DFT results

r²SCAN molecular dynamics run on ordered In₀.₅Ga₀.₅As, arsenic recoil atom, CuAu-ordered zinc blende structure, bonded to 2 Ga and 2 In, 144-atom cell at 0 K, kicked along [-1 0.25 0.08], 41° from pointing at a bonded neighbour, on a line that passes 1.6 Å from the Ga atom 1.9 Å ahead, one trajectory after a recoil of 17.2 eV finished: number of vacant As sites left = 1, number of vacant Ga sites left = 0.00, number of vacant In sites left = 0.00, number of atoms left out of place (interstitial, shifted or on another element's site) = 3, number of atoms that took a like atom's site = 0.00, final distance of the struck atom from its site = 4.2 Å